Relaxed structures from a DFT study of the reaction AlH3(N(CH3)3)* → AlH2(N(CH3)3)* + H* on Al/Rh-terminated RhAl(110) precovered with 3.0 PF3 per nm²

They can include metastable forms and reference structures, such as a clean host or a free molecule. Learned potentials proposed many of the starting structures, and made any amorphous part.

A slab (Al32F9P3Rh32), relaxed in rev-vdW-DF2 with the first 32 atoms held:
76
Lattice="10.3569 0 0 -3.4523 9.7646 0 0 0 25" pbc="T T F"
Rh 0.863 1.221 6
Al 3.452 1.221 6
Rh 6.042 1.221 6
Al 8.631 1.221 6
Al 0 3.662 6
Rh 2.589 3.662 6
Al 5.178 3.662 6
Rh 7.768 3.662 6
Rh -0.863 6.103 6
Al 1.726 6.103 6
Rh 4.315 6.103 6
Al 6.905 6.103 6
Al -1.726 8.544 6
Rh 0.863 8.544 6
Al 3.452 8.544 6
Rh 6.042 8.544 6
Al 0 0 8.114
Rh 2.589 0 8.114
Al 5.178 0 8.114
Rh 7.768 0 8.114
Rh -0.863 2.441 8.114
Al 1.726 2.441 8.114
Rh 4.315 2.441 8.114
Al 6.905 2.441 8.114
Al -1.726 4.882 8.114
Rh 0.863 4.882 8.114
Al 3.452 4.882 8.114
Rh 6.042 4.882 8.114
Rh -2.589 7.324 8.114
Al 0 7.324 8.114
Rh 2.589 7.324 8.114
Al 5.179 7.324 8.114
Al 3.441 1.205 10.246
Rh 5.999 1.247 10.21
Al 8.617 1.201 10.243
Rh 0.822 1.25 10.21
Rh 2.633 3.636 10.21
Rh 7.809 3.633 10.21
Al 0.013 3.68 10.245
Al 5.189 3.674 10.247
Rh -0.902 6.135 10.21
Al 1.727 6.104 10.236
Rh 4.317 6.102 10.177
Al 6.894 6.087 10.246
Rh 0.862 8.545 10.177
Al 3.451 8.543 10.235
Rh 6.081 8.512 10.21
Al -1.718 8.558 10.247
Rh 2.581 -0.001 12.244
Rh 0.869 4.891 12.23
Rh 6.043 4.875 12.244
Rh 2.589 7.324 12.247
Rh 4.306 9.752 12.227
Al 6.908 2.424 12.36
Al 1.734 2.457 12.361
Al -1.714 4.895 12.361
Al 3.441 4.931 12.421
Al 0.05 7.329 12.421
Al 5.132 7.317 12.425
Al 1.735 9.719 12.425
Al 6.888 9.762 12.36
Rh -0.863 2.441 12.469
Rh 4.315 2.438 12.462
Rh 7.765 7.322 12.463
P -0.824 2.497 14.649
P 4.346 2.471 14.64
P -2.57 7.365 14.641
F 0.561 2.392 15.413
F 5.733 2.537 15.405
F 3.631 3.64 15.43
F 8.981 3.77 15.413
F -1.223 7.107 15.428
F -2.994 8.688 15.404
F 3.728 1.27 15.459
F 8.761 1.409 15.489
F 6.88 6.365 15.461
